First-principles data

DFT (PBE) gives ErMg3 (space group No. 225) a density of 4.11 g/cm³, an energy above competing phases of -5 meV/atom and a states at Fermi level of 0.53 per eV per atom. r2SCAN meta-GGA gives ZnPt(CN)3 (space group No. 12) a density of 4.31 g/cm³ and a cohesive energy of 5.42 eV/atom. r2SCAN meta-GGA predicts that Mn5Cl6 (space group No. 162) has a density of 2.15 g/cm³, an energy above competing phases of 402 meV/atom and a cohesive energy of 3.10 eV/atom. r2SCAN meta-GGA gives LaWN3 (space group No. 20) a density of 5.68 g/cm³, an energy above competing phases of 251 meV/atom and a cohesive energy of 6.22 eV/atom. DFT (PBE) predicts that TiVSb (space group No. 194) has a density of 7.09 g/cm³, an energy above competing phases of 264 meV/atom, a cohesive energy of 4.56 eV/atom and a states at Fermi level of 0.94 per eV per atom. r2SCAN meta-GGA predicts that Y5ScO9 (space group No. 8) has a density of 5.27 g/cm³, an energy above competing phases of 37 meV/atom and a cohesive energy of 7.18 eV/atom. r2SCAN meta-GGA gives Ba3InO4Cl (space group No. 215) a density of 5.12 g/cm³, an energy above competing phases of 213 meV/atom and a cohesive energy of 4.77 eV/atom. r2SCAN meta-GGA predicts that LiLaAu2 (space group No. 225) has a density of 9.87 g/cm³, an energy above competing phases of 80 meV/atom, a cohesive energy of 3.78 eV/atom and a states at Fermi level of 0.56 per eV per atom. r²SCAN+U gives NiFe5O8 (space group No. 12) a density of 5.23 g/cm³ and an energy above competing phases of 0 meV/atom. r²SCAN+rVV10 predicts that Rb2LiYBr6 elpasolite (space group Fm-3m) has a density of 3.87 g/cm³, an energy above competing phases of 11 meV/atom and a cohesive energy of 3.69 eV/atom. Experimentally, Rb2LiYBr6 (phase not stated) has a density of 3.8 g/cm³ (Ce-doped). r²SCAN+rVV10 gives ArNiF4 (space group No. 14) (no spin) a density of 3.24 g/cm³, a cohesive energy of 2.70 eV/atom and a states at Fermi level of 0.49 per eV per atom. DFT (PBE) predicts that Cs2PdO2 (space group No. 63) has a density of 5.24 g/cm³, an energy above competing phases of 41 meV/atom and a cohesive energy of 3.19 eV/atom. r2SCAN meta-GGA predicts that HfPdAl (space group No. 189) has a density of 9.98 g/cm³, an energy above competing phases of -24 meV/atom, a cohesive energy of 5.45 eV/atom and a states at Fermi level of 0.25 per eV per atom. r2SCAN meta-GGA gives CsKNiAs2 (space group No. 63) a density of 4.18 g/cm³, an energy above competing phases of 43 meV/atom and a cohesive energy of 2.90 eV/atom. r²SCAN+U predicts that LiMn2FeO4 (space group No. 82) has a density of 4.07 g/cm³ and an energy above competing phases of 11 meV/atom. r2SCAN meta-GGA predicts that Cs5MnO4 (space group No. 2) has a density of 4.94 g/cm³ and a cohesive energy of 3.24 eV/atom. r²SCAN+rVV10 predicts that Ti2N2IBr (space group No. 13) has a density of 4.61 g/cm³, an energy above competing phases of -3 meV/atom and a cohesive energy of 5.24 eV/atom. r²SCAN+rVV10 predicts that Ta3MoSiP3 (space group No. 25) has a density of 10.20 g/cm³, an energy above competing phases of 68 meV/atom, a cohesive energy of 6.64 eV/atom and a states at Fermi level of 0.12 per eV per atom. r²SCAN+D4 predicts that Al2TaO5F (space group No. 31) has a density of 6.22 g/cm³ and an energy above competing phases of 65 meV/atom. r²SCAN+rVV10 predicts that NaLi3S2 (space group No. 11) has a density of 1.92 g/cm³ and a cohesive energy of 3.45 eV/atom. r2SCAN meta-GGA gives KCu3S2 (space group No. 12) a density of 4.58 g/cm³, an energy above competing phases of 23 meV/atom and a cohesive energy of 3.65 eV/atom. Experiment gives it a density of 4.46 g/cm³ (CsAg3S2 type, X-ray density, X-ray diffraction). DFT (PBE) gives Hf3AlN (space group No. 221) a density of 11.12 g/cm³, an energy above competing phases of 165 meV/atom, a cohesive energy of 6.36 eV/atom and a states at Fermi level of 0.38 per eV per atom. Experiment gives Hf3AlN (phase not stated) a density of 11.2 g/cm³ (ceramic). r²SCAN+rVV10 predicts that EuLuCuSe3 (space group No. 63) has a density of 7.63 g/cm³, an energy above competing phases of -24 meV/atom and a cohesive energy of 4.95 eV/atom. r²SCAN+rVV10 gives VSeI (space group No. 11) a density of 5.26 g/cm³, an energy above competing phases of 35 meV/atom and a cohesive energy of 3.87 eV/atom. r2SCAN meta-GGA gives LiSrNbO4 (space group No. 82) a density of 4.10 g/cm³, an energy above competing phases of 72 meV/atom and a cohesive energy of 5.94 eV/atom. r²SCAN+U gives Fe3SbAs2O12 (space group No. 109) a density of 5.68 g/cm³ and an energy above competing phases of 47 meV/atom. r2SCAN meta-GGA predicts that imiterite Ag2HgS2 has a density of 7.69 g/cm³, an energy above competing phases of 12 meV/atom and a cohesive energy of 2.59 eV/atom. Measurements on Ag2HgS2 (P21/c) find a density of 7.846 g/cm³ (imiterite, calculated from cell, X-ray). r²SCAN+rVV10 gives HgPtO2 (space group No. 12) a density of 12.17 g/cm³, an energy above competing phases of 154 meV/atom and a cohesive energy of 3.55 eV/atom. r2SCAN meta-GGA gives AlP (space group No. 220) a density of 2.43 g/cm³, an energy above competing phases of 248 meV/atom and a cohesive energy of 3.99 eV/atom. In experiments on AlP (F-43m), the cohesive energy is 4.26 eV per atom. In experiments on AlP (cubic, F-43m), the density is 2.4 g/cm³ (300 K). r²SCAN+rVV10 predicts that CsAgCl4 (space group No. 15) has a density of 3.62 g/cm³ and a cohesive energy of 2.69 eV/atom. r²SCAN+U predicts that Ca4FeO5 (space group Cm) has a density of 3.65 g/cm³. r2SCAN meta-GGA gives TiTcSi (space group No. 189) a density of 6.79 g/cm³, an energy above competing phases of 393 meV/atom, a cohesive energy of 5.71 eV/atom and a states at Fermi level of 0.83 per eV per atom.